Calculations on Hf3 S1 Te5 (space group P3m1) with HSE06 (remark: doubtful: it includes the strain energy of another functional's geometry) yield an E_f of -1.11 eV atom⁻¹.

With r2SCAN+D3(BJ), we obtain for Hf1 O8 Zn6 (space group Fm-3m) (remark: without LO-TO splitting) a highest-frequency Γ mode without LO–TO splitting of 657 1/cm.

Calculations on Au2 Cu1 Mg3 (space group Cmmm) with PET-OMat-S (machine-learned potential) yield a lowest zone-center optical phonon frequency (negative if imaginary) of 40.81 1/cm.

With HSE06, we obtain for L12 Pt₃Ge (space group Pm-3m) an average volume per atom of 15.1 Å³ per atom.

With vdW-DF-C09, we obtain for Pb2ZnSnTe4 (space group R3m) (remark: doubtful: it includes the strain energy of another functional's geometry) an E_f of -0.28 eV atom⁻¹.

With PBEsol, we obtain for Al5 Ca1 Rh1 (space group P4/mmm) (remark: without LO-TO splitting) a highest-frequency Γ mode without LO–TO splitting of 349 1/cm.

With LAK, we obtain for InGeSb2 (space group R-3m) an average volume per atom of 28.1 Å³ per atom.

Calculations on Mg2 Se5 Zn3 (space group R3m) with rMGGAC yield an orientationally averaged effective hole mass (harmonic average) of 0.529 m_0.

Calculations on HfAg2In (space group F-43m) with PBEsol (remark: without LO-TO splitting) yield a highest-frequency Γ mode without LO–TO splitting of 158 1/cm.

Calculations on B2 Ba1 Se6 Si1 (space group P1) with optB86b-vdW (remark: doubtful) yield an orientationally averaged effective hole mass (harmonic average) of 1.423 m_0.

With r2SCAN, we obtain for L1₁-ordered PtCu (+4.5% biaxial strain in the (11-20) plane) a lowest zone-center optical phonon frequency (negative if imaginary) of 84.71 1/cm.

With HSE06, we obtain for IrN2 (space group P21/c) (-1.5% uniaxial strain along [100]) a maximum first-shell bond length around nitrogen of 1.412 angstrom and an average transverse strain of 0.262 %.

With r2SCAN, we obtain for Y3In (space group P4/mmm) (remark: doubtful) an out-of-plane (c-axis) ρλ product of 21.62 10⁻¹⁶ Ω m².

Calculations on N2 S2 Sr5 (space group C2/m) with HSE06 yield a Debye temperature derived from elastic moduli of 295.8 K.

Calculations on B2 Ti2 Zr1 (space group I4/mmm) with SevenNet-0 (machine-learned potential) yield an E_f of -0.52 eV atom⁻¹.

Calculations on rhodium(III) bromide (space group C2/m) with rev-vdW-DF2 (remark: without LO-TO splitting) yield a highest-frequency Γ mode without LO–TO splitting of 251 1/cm.